Simulation summary

* strontium magnesium tin nitride (SrMg₃SnN₄) (space group Cm): DFT (r2SCAN) (remark: signs depend on the cell's orientation) Pockels coefficient r31 6.27 pm/V, Pockels coefficient r53 3.70 pm/V, Pockels coefficient r11 2.94 pm/V, Pockels coefficient r62 -2.64 pm/V, Pockels coefficient r33 -1.74 pm/V, Pockels coefficient r21 1.16 pm/V
* Sr3C3Te (space group P-6m2): DFT (r2SCAN) (remark: signs depend on the cell's orientation) Pockels coefficient r22 2.54 pm/V
* copper gallium aluminum selenide (Cu₂GaAlSe₄) (space group I-4): DFT (r2SCAN) (remark: signs depend on the cell's orientation) Pockels coefficient r41 2.25 pm/V, Pockels coefficient r63 2.16 pm/V, Pockels coefficient r13 0.28 pm/V, Pockels coefficient r51 0.26 pm/V
* intermetallic Zr₂FePdBi₂ (space group I-42d): DFT (r2SCAN) (remark: signs depend on the cell's orientation) Pockels coefficient r63 1.28 pm/V, Pockels coefficient r41 0.05 pm/V
* InGaTe3 (space group Cc): r²SCAN and r²SCAN+rVV10 (remark: signs depend on the cell's orientation) Pockels coefficient r33 -14.6 pm/V, Pockels coefficient r21 -7.08 pm/V, Pockels coefficient r62 -6.42 pm/V, Pockels coefficient r23 6.35 pm/V, Pockels coefficient r42 4.38 pm/V, Pockels coefficient r51 3.09 pm/V
* ScAsO3 (space group R3m): DFT (r2SCAN) (remark: signs depend on the cell's orientation) Pockels coefficient r33 -6.08 pm/V, Pockels coefficient r22 -5.12 pm/V, Pockels coefficient r13 0.86 pm/V, Pockels coefficient r51 0.79 pm/V
* Ca2MgCrN4 (space group Pmn21): DFT (r2SCAN) (remark: signs depend on the cell's orientation) Pockels coefficient r33 2.70 pm/V, Pockels coefficient r23 -0.67 pm/V, Pockels coefficient r51 -0.66 pm/V, Pockels coefficient r42 -0.23 pm/V, Pockels coefficient r13 -0.21 pm/V
* FeTa2S6 (space group Cm): r²SCAN and r²SCAN+rVV10 (remark: signs depend on the cell's orientation) Pockels coefficient r21 -1.81 pm/V, Pockels coefficient r62 -1.81 pm/V, Pockels coefficient r11 1.79 pm/V, Pockels coefficient r31 0.75 pm/V, Pockels coefficient r33 -0.62 pm/V, Pockels coefficient r53 0.29 pm/V
* BaAg₂GeSeS₃ (space group P1): r²SCAN and r²SCAN+rVV10 (remark: signs depend on the cell's orientation) Pockels coefficient r43 -3.63 pm/V, Pockels coefficient r53 -3.00 pm/V, Pockels coefficient r11 2.75 pm/V, Pockels coefficient r22 2.20 pm/V, Pockels coefficient r62 -1.77 pm/V, Pockels coefficient r21 -1.72 pm/V
* CaSc2ZrO6 (space group R3): DFT (r2SCAN) (remark: signs depend on the cell's orientation) Pockels coefficient r33 2.27 pm/V, Pockels coefficient r11 -2.27 pm/V, Pockels coefficient r51 -1.36 pm/V, Pockels coefficient r22 -0.81 pm/V, Pockels coefficient r13 -0.36 pm/V, Pockels coefficient r41 -0.29 pm/V
* calcium bismuth oxide (Ca₂Bi₁₀O₁₇) (space group P1): r²SCAN and r²SCAN+rVV10 (remark: signs depend on the cell's orientation) Pockels coefficient r11 2.71 pm/V, Pockels coefficient r32 -2.03 pm/V, Pockels coefficient r52 -1.76 pm/V, Pockels coefficient r62 0.92 pm/V, Pockels coefficient r31 0.86 pm/V, Pockels coefficient r63 -0.74 pm/V
* Bi2O2(SO3) (space group P1): DFT (r2SCAN) (remark: signs depend on the cell's orientation) Pockels coefficient r42 -1.45 pm/V, Pockels coefficient r63 -1.29 pm/V, Pockels coefficient r43 1.00 pm/V, Pockels coefficient r23 0.55 pm/V, Pockels coefficient r41 -0.45 pm/V, Pockels coefficient r52 -0.36 pm/V